Computed values

Calculations on Pd2Ca3(10-11) surface [R-3, #148] (Pd termination above Ca) with DFT-r2SCAN yield a work function of 2.90 eV.
Calculations on Bi2Pd2Sr(001) surface [P4/nmm, #129] (Pd termination above 2 Bi) with r2SCAN+rVV10 yield a work function of 4.34 eV.
With DFT-r2SCAN, we obtain for SnPdEr(001) surface [Pnma, #62] (Er termination above PdSn) a work function of 3.32 eV.
Calculations on the (100) surface of ZrCu4Ag [F-43m] (ending in half a plane of Ag over 2 Cu) with DFT-r2SCAN yield a work function of 4.47 eV.
Calculations on Lu2Ba3O7(101) surface [I4/mmm, #139] (O termination above Ba) with DFT-r2SCAN yield a work function of 4.63 eV.
Calculations on the (001) surface of BaMg2InSn [P4/nmm] (ending in Mg over 2 In) with DFT-r2SCAN yield a work function of 3.07 eV.
With DFT-r2SCAN, we obtain for Ga3Ti5(0001) surface [P6_3/mcm, #193] (half a layer of Ti termination above Ti3Ga3) a work function of 3.43 eV.
Calculations on Y5Ge2O12(100) surface [C2/m, #12] (4 O termination above 2 Y) with DFT-r2SCAN yield a work function of 6.80 eV.
With DFT-r2SCAN, we obtain for the (011) surface of YCr6Ge6 [Amm2] (ending in 2 Ge over 2 Cr) a work function of 4.63 eV.
With DFT-r2SCAN, we obtain for Sc5Ge2Te2(110) surface [Cmce, #64] (Sc termination above Ge) a work function of 3.05 eV.
Calculations on the (110) surface of ErPtSb [F-43m] (ending in ErPtSb over ErPtSb) with DFT-r2SCAN yield a work function of 3.66 eV.
Calculations on the (10-11) surface of Ca3Pt7Al2 [R-3m] (ending in Ca over Pt) with DFT-r2SCAN yield a work function of 3.17 eV.
With DFT-r2SCAN, we obtain for Ga2Au2MgSr(10-11) surface [P-3m1, #164] (half a layer of Mg termination above Au) a work function of 3.72 eV.
With DFT-r2SCAN, we obtain for Mg24Er5(100) surface [I-43m, #217] (2 Mg termination above Er) a work function of 3.06 eV.
Calculations on the (100) surface of AlV4S8 [F-43m] (ending in 4 S over 2 V) with DFT-r2SCAN yield a work function of 5.07 eV.
Calculations on AlGd(100) surface [Cmcm, #63] (Gd termination above 2 Al) with DFT-r2SCAN yield a work function of 2.75 eV.